With LDA, we obtain for Na2HgSnCl6 (R3, rhombohedral) a mean electron effective mass of 0.80 electron masses. Calculations on CaRh2C2 (Fddd) with PBEsol yield a calculated band gap of 0.00 eV.